HfTi2PtAu2Al3 (#38) / LDA (remark: doubtful: it includes the strain energy of another functional's geometry) / formation energy from the elements -0.70 eV per atom
TiSnGe2O8 (Immm) / SevenNet-0+D3(BJ) (machine-learned potential) / formation energy from the elements -2.07 eV per atom
CaCO3-IIIb (#2) / MACE-MPA-0 (machine-learned potential) / formation energy from the elements -2.44 eV per atom; vs lab value: CaCO3 (calcite, R-3c): formation enthalpy -1206.9 kJ/mol (298 K)
Fe2CoNi4 (#139) / r²SCAN+rVV10 (remark: doubtful: it includes the strain energy of another functional's geometry) / formation energy from the elements -0.02 eV per atom
Sc3Fe8Ga (#160) / WC (remark: doubtful: it includes the strain energy of another functional's geometry) / formation energy from the elements -0.26 eV per atom
HfRhCuZn (#216) / PBEsol / formation energy from the elements -0.41 eV per atom
WReSe3S, sheet / optB88-vdW / formation energy from the elements -0.33 eV per atom
Pd4Pt2AlIn (#139) / SevenNet-0 (machine-learned potential) / formation energy from the elements -0.54 eV per atom
NiCu6Zn (#123) / MACE-MPA-0 (machine-learned potential) / formation energy from the elements -0.03 eV per atom
Sc2Ti2SiGe (#74) / WC (remark: doubtful: it includes the strain energy of another functional's geometry) / formation energy from the elements -0.76 eV per atom
Bi3InS6 (#11) / LDA (remark: doubtful: it includes the strain energy of another functional's geometry) / formation energy from the elements -0.56 eV per atom
V2Se3 (C2/m), sheet, 1 layer / rVV10 / formation energy from the elements -0.55 eV per atom
Ba6Ru2N6O (#148) / r²SCAN+D3(BJ) / formation energy from the elements -0.98 eV per atom
Ta3Nb2Au (#65) / r²SCAN / formation energy from the elements -0.06 eV per atom
Ba4Mg3Ag (#123) / HSE06 (remark: doubtful: it includes the strain energy of another functional's geometry) / formation energy from the elements -0.10 eV per atom
BaLaAu2Zn2 (P-3m1) / LAK (remark: doubtful: it includes the strain energy of another functional's geometry) / formation energy from the elements -0.65 eV per atom
Ba2ThCu2S5 (#12) / PBEsol / formation energy from the elements -1.63 eV per atom
Au2HgSiSSe3 (#8) / PBEsol / formation energy from the elements -0.15 eV per atom
TiNb2Ni3Cu3Al3 (Imm2) / HSE06 / formation energy from the elements -0.38 eV per atom
Zr4NS (I41md) / r²SCAN+SOC (remark: doubtful: it includes the strain energy of another functional's geometry) / formation energy from the elements -1.24 eV per atom
Co2ZnSi (#225) / r²SCAN+rVV10 (remark: doubtful: it includes the strain energy of another functional's geometry) / formation energy from the elements -0.26 eV per atom
rutile MoO2 / PBEsol / formation energy from the elements -1.79 eV per atom; vs lab value: formation enthalpy -130 kcal/mol (tetragonal, TiO2 type, 298 K)
Zr6MnSnPb (#174) / PBEsol / formation energy from the elements -0.33 eV per atom
W2GeSi3 (Immm) / SevenNet-l3i5 (machine-learned potential) / formation energy from the elements -0.24 eV per atom